First-principles data

When Zn3Pt6CoNi2 (space group C2/m) (on the lattice of Mg3Pt6CoNi2) is calculated with DFT-HSE06, the density of states within about 0.4 eV of the Fermi level is 0.257 states/eV per atom, the spin polarisation near the Fermi level is -19.51 % and the largest spin moment on one atom is 2.608 μB.